DFT results

formula & symmetry & theory & result \\
\hline
fcc Th & - & r2SCAN meta-GGA & states at the Fermi level per eV per atom of its element (Th 6d) 0.65; states at the Fermi level per eV per atom of its element (Th 5f) 0.36 \\
cubic PtRhHfMg & No. 216 & r2SCAN meta-GGA & states at the Fermi level per eV per atom of its element (Hf 5d) 0.55; states at the Fermi level per eV per atom of its element (Rh 4d) 0.73; states at the Fermi level per eV per atom of its element (Pt 5d) 0.37 \\
orthorhombic Pt$_{2}$Mg$_{5}$La & No. 71 & r2SCAN meta-GGA & states at the Fermi level per eV per atom of its element (La 5d) 1.02; states at the Fermi level per eV per atom of its element (La 4f) 0.11; states at the Fermi level per eV per atom of its element (Pt 5d) 0.16 \\
hexagonal MnHf$_{6}$P$_{2}$ & No. 189 & r2SCAN meta-GGA & states at the Fermi level per eV per atom of its element (Hf 5d) 0.60; states at the Fermi level per eV per atom of its element (Mn 3d) 0.55; states at the Fermi level per eV per atom of its element (P 3p) 0.055 \\
LaPd2CuGa2 & Cmmm & r2SCAN meta-GGA & states at the Fermi level per eV per atom of its element (La 5d) 1.27; states at the Fermi level per eV per atom of its element (La 4f) 0.084; states at the Fermi level per eV per atom of its element (Pd 4d) 0.32; states at the Fermi level per eV per atom of its element (Cu 3d) 0.17; states at the Fermi level per eV per atom of its element (Ga 4s) 0.057; states at the Fermi level per eV per atom of its element (Ga 4p) 0.40 \\
Sr4AuN2 & Cmcm & r²SCAN+rVV10 & states at the Fermi level per eV per atom of its element (Sr 4d) 0.29; states at the Fermi level per eV per atom of its element (Au 5d) 0.020; states at the Fermi level per eV per atom of its element (N 2p) 0.21 \\
hexagonal Zn$_{3}$PtY$_{3}$Ge$_{2}$ & No. 189 & r2SCAN meta-GGA & states at the Fermi level per eV per atom of its element (Y 4d) 0.60; states at the Fermi level per eV per atom of its element (Pt 5d) 0.13; states at the Fermi level per eV per atom of its element (Zn 3d) 0.010; states at the Fermi level per eV per atom of its element (Ge 4s) 0.005; states at the Fermi level per eV per atom of its element (Ge 4p) 0.19 \\
YGe & Cmcm & r2SCAN meta-GGA & states at the Fermi level per eV per atom of its element (Y 4d) 0.65; states at the Fermi level per eV per atom of its element (Ge 4s) 0.012; states at the Fermi level per eV per atom of its element (Ge 4p) 0.18 \\
Y2Sn5 & Pmmn & r2SCAN meta-GGA & states at the Fermi level per eV per atom of its element (Y 4d) 0.49; states at the Fermi level per eV per atom of its element (Sn 5s) 0.035; states at the Fermi level per eV per atom of its element (Sn 5p) 0.28 \\
triclinic U$_{3}$Ce$_{2}$O$_{10}$ & No. 2 & r²SCAN+U & states at the Fermi level per eV per atom of its element (Ce 5d) 0.007; states at the Fermi level per eV per atom of its element (Ce 4f) 2.66; states at the Fermi level per eV per atom of its element (U 6d) 0.011; states at the Fermi level per eV per atom of its element (U 5f) 0.27; states at the Fermi level per eV per atom of its element (O 2p) 0.025 \\
orthorhombic RhNi$_{6}$V & No. 38 & r2SCAN meta-GGA & states at the Fermi level per eV per atom of its element (V 3d) 0.91; states at the Fermi level per eV per atom of its element (Ni 3d) 1.26; states at the Fermi level per eV per atom of its element (Rh 4d) 0.78 \\
tetragonal Os$_{2}$AcSi$_{2}$ & No. 139 & r2SCAN meta-GGA & states at the Fermi level per eV per atom of its element (Ac 6d) 0.37; states at the Fermi level per eV per atom of its element (Ac 5f) 0.080; states at the Fermi level per eV per atom of its element (Os 5d) 0.38; states at the Fermi level per eV per atom of its element (Si 3p) 0.12 \\
orthorhombic FeTiSi$_{2}$ & No. 55 & r2SCAN meta-GGA & states at the Fermi level per eV per atom of its element (Ti 3d) 0.72; states at the Fermi level per eV per atom of its element (Fe 3d) 0.81; states at the Fermi level per eV per atom of its element (Si 3p) 0.11 \\
FeTe2 & Pa-3 & r2SCAN meta-GGA & states at the Fermi level per eV per atom of its element (Fe 3d) 0.84; states at the Fermi level per eV per atom of its element (Te 5s) 0.008; states at the Fermi level per eV per atom of its element (Te 5p) 0.23 \\
Ba8Bi10O27 & R-3 & r2SCAN meta-GGA & states at the Fermi level per eV per atom of its element (Ba 5d) 0.003; states at the Fermi level per eV per atom of its element (Bi 6s) 0.072; states at the Fermi level per eV per atom of its element (Bi 6p) 0.020; states at the Fermi level per eV per atom of its element (O 2p) 0.063 \\
YScRuRh & P4mm & r2SCAN meta-GGA & states at the Fermi level per eV per atom of its element (Y 4d) 0.42; states at the Fermi level per eV per atom of its element (Sc 3d) 0.32; states at the Fermi level per eV per atom of its element (Ru 4d) 0.35; states at the Fermi level per eV per atom of its element (Rh 4d) 0.34 \\
orthorhombic ScLaSi$_{4}$ & No. 55 & r2SCAN meta-GGA & states at the Fermi level per eV per atom of its element (La 5d) 0.35; states at the Fermi level per eV per atom of its element (La 4f) 0.13; states at the Fermi level per eV per atom of its element (Sc 3d) 0.41; states at the Fermi level per eV per atom of its element (Si 3p) 0.18 \\
Zr4NiRu3 & Pmmm & r2SCAN meta-GGA & states at the Fermi level per eV per atom of its element (Zr 4d) 0.34; states at the Fermi level per eV per atom of its element (Ni 3d) 0.42; states at the Fermi level per eV per atom of its element (Ru 4d) 0.20 \\
tetragonal AuFeMn$_{2}$N & No. 123 & r2SCAN meta-GGA & states at the Fermi level per eV per atom of its element (Mn 3d) 0.24; states at the Fermi level per eV per atom of its element (Fe 3d) 0.68; states at the Fermi level per eV per atom of its element (Au 5d) 0.060; states at the Fermi level per eV per atom of its element (N 2p) 0.12 \\
monoclinic Ru$_{2}$La$_{2}$Si & No. 15 & r2SCAN meta-GGA & states at the Fermi level per eV per atom of its element (La 5d) 0.48; states at the Fermi level per eV per atom of its element (La 4f) 0.062; states at the Fermi level per eV per atom of its element (Ru 4d) 0.58; states at the Fermi level per eV per atom of its element (Si 3p) 0.43 \\
Sr2Pd15Bi2 & R-3m & r2SCAN meta-GGA & states at the Fermi level per eV per atom of its element (Sr 4d) 0.19; states at the Fermi level per eV per atom of its element (Pd 4d) 1.05; states at the Fermi level per eV per atom of its element (Bi 6s) 0.042; states at the Fermi level per eV per atom of its element (Bi 6p) 0.35 \\
orthorhombic In$_{5}$Mg$_{5}$Sr$_{2}$ & No. 47 & r2SCAN meta-GGA & states at the Fermi level per eV per atom of its element (Sr 4d) 0.53; states at the Fermi level per eV per atom of its element (In 5s) 0.086; states at the Fermi level per eV per atom of its element (In 5p) 0.41 \\
tetragonal Sn$_{2}$Ir$_{2}$La & No. 129 & r2SCAN meta-GGA & states at the Fermi level per eV per atom of its element (La 5d) 0.68; states at the Fermi level per eV per atom of its element (La 4f) 0.080; states at the Fermi level per eV per atom of its element (Ir 5d) 0.45; states at the Fermi level per eV per atom of its element (Sn 5s) 0.039; states at the Fermi level per eV per atom of its element (Sn 5p) 0.36 \\
tetragonal GaIr$_{4}$La$_{2}$Ge$_{3}$ & No. 115 & r2SCAN meta-GGA & states at the Fermi level per eV per atom of its element (La 5d) 0.76; states at the Fermi level per eV per atom of its element (La 4f) 0.10; states at the Fermi level per eV per atom of its element (Ir 5d) 0.49; states at the Fermi level per eV per atom of its element (Ga 4s) 0.045; states at the Fermi level per eV per atom of its element (Ga 4p) 0.53; states at the Fermi level per eV per atom of its element (Ge 4s) 0.042 \\
hexagonal Al$_{3}$PtNiCoZr$_{3}$ & No. 174 & r2SCAN meta-GGA & states at the Fermi level per eV per atom of its element (Zr 4d) 0.55; states at the Fermi level per eV per atom of its element (Co 3d) 0.48; states at the Fermi level per eV per atom of its element (Ni 3d) 0.29; states at the Fermi level per eV per atom of its element (Pt 5d) 0.23; states at the Fermi level per eV per atom of its element (Al 3p) 0.29 \\
Ca4HgCdPb2 & R-3m & r2SCAN meta-GGA & states at the Fermi level per eV per atom of its element (Ca 3d) 0.12; states at the Fermi level per eV per atom of its element (Hg 5d) 0.001; states at the Fermi level per eV per atom of its element (Cd 4d) 0.001; states at the Fermi level per eV per atom of its element (Pb 6s) 0.011; states at the Fermi level per eV per atom of its element (Pb 6p) 0.063 \\
NiPtAl & I4mm & r2SCAN meta-GGA & states at the Fermi level per eV per atom of its element (Ni 3d) 0.62; states at the Fermi level per eV per atom of its element (Pt 5d) 0.25; states at the Fermi level per eV per atom of its element (Al 3p) 0.21 \\
tetragonal GaY$_{5}$Te$_{4}$ & No. 87 & r²SCAN+rVV10 & states at the Fermi level per eV per atom of its element (Y 4d) 0.58; states at the Fermi level per eV per atom of its element (Ga 4s) 0.004; states at the Fermi level per eV per atom of its element (Ga 4p) 0.17; states at the Fermi level per eV per atom of its element (Te 5s) 0.004; states at the Fermi level per eV per atom of its element (Te 5p) 0.063 \\
rhombohedral AlCuNiLa & No. 160 & r2SCAN meta-GGA & states at the Fermi level per eV per atom of its element (La 5d) 0.94; states at the Fermi level per eV per atom of its element (La 4f) 0.079; states at the Fermi level per eV per atom of its element (Ni 3d) 0.54; states at the Fermi level per eV per atom of its element (Cu 3d) 0.12; states at the Fermi level per eV per atom of its element (Al 3p) 0.60 \\
monoclinic PaAg$_{2}$Tl$_{3}$Se$_{6}$ & No. 12 & r²SCAN+rVV10 & states at the Fermi level per eV per atom of its element (Tl 6s) 0.15; states at the Fermi level per eV per atom of its element (Tl 6p) 0.11; states at the Fermi level per eV per atom of its element (Ag 4d) 0.34; states at the Fermi level per eV per atom of its element (Pa 6d) 0.16; states at the Fermi level per eV per atom of its element (Pa 5f) 0.48; states at the Fermi level per eV per atom of its element (Se 4p) 0.53 \\
tetragonal RhMnTi$_{4}$ & No. 123 & r2SCAN meta-GGA & states at the Fermi level per eV per atom of its element (Ti 3d) 0.89; states at the Fermi level per eV per atom of its element (Mn 3d) 1.13; states at the Fermi level per eV per atom of its element (Rh 4d) 0.27 \\
ScPdB4 & Pbam & r2SCAN meta-GGA & states at the Fermi level per eV per atom of its element (Sc 3d) 0.53; states at the Fermi level per eV per atom of its element (Pd 4d) 0.48; states at the Fermi level per eV per atom of its element (B 2p) 0.20 \\